At the HSEsol level, tetragonal Cs2Hg6S7 (P42nm) shows a calculated energy gap of 1.17 eV. When it is measured, the band gap is 1.61 eV. At the HSE06 level, tetragonal Na2PdH4 (P4/mmm) shows a calculated energy gap of 1.44 eV. According to HSE06, triclinic MoNCl3 (P-1) has a calculated energy gap of 2.69 eV. According to PBE, cubic Sc8Rh7 (Pm-3m) has a calculated energy gap of 0.00 eV. At the HSE06 level, YbBrF (P4/nmm) shows a calculated energy gap of 3.10 eV. At the r2SCAN level, tetragonal CoIr (P4/mmm) shows a calculated energy gap of 0.00 eV. At the HSE06 level, orthorhombic LiAgS (Fddd) shows a calculated energy gap of 1.71 eV. At the HSE06 level, CsPaS3 (P63/mmc) shows a calculated energy gap of 2.10 eV. At the HSE06 level, hexagonal YZn3N3 (P63/mmc) shows a calculated energy gap of 1.77 eV. At the r²SCAN+U level, Li2Mn(O2)(PO4) (P42/m) shows a calculated energy gap of 1.16 eV. According to HSE06, tetragonal Ba2RhNbO6 (P4/mmm) has a calculated energy gap of 1.37 eV. According to PBE, tetragonal ScPt2Al4 (P4/mmm) has a calculated energy gap of 0.00 eV. At the HSE06 level, monoclinic K2Zr2S5 (C2/m) shows a calculated energy gap of 2.00 eV. At the DD-r²SCANH level, K2B6H6 (Fm-3m) shows a calculated energy gap of 7.63 eV. At the HSE06 level, Th3Pt3As4 (Imm2) shows a calculated energy gap of 0.00 eV. At the r²SCAN+D4 level, triclinic GaSe3S3Br3 (P-1) shows a calculated energy gap of 2.03 eV. At the r2SCAN level, orthorhombic Na2Li3AuS3 (Aem2) shows a calculated energy gap of 2.43 eV. According to r2SCAN, cubic IrZn2In (Fm-3m) has a calculated energy gap of 0.00 eV. At the HSE06 level, tetragonal Na2FeAuAs2 (P-4m2) shows a calculated energy gap of 0.44 eV. At the HSE06 level, rhombohedral MgMnO3 (R-3) shows a calculated energy gap of 4.29 eV. At the r2SCAN level, monoclinic Fe5CoGe6 (P2/m) shows a calculated energy gap of 0.00 eV. According to HSE06, tetragonal KInGeTe4 (I-4) has a calculated energy gap of 1.53 eV. According to HSE06, orthorhombic YAcO2Cl2 (Pmma) has a calculated energy gap of 6.23 eV. At the HSE06 level, Bi2Mn2Se5 (R-3m) shows a calculated energy gap of 0.89 eV.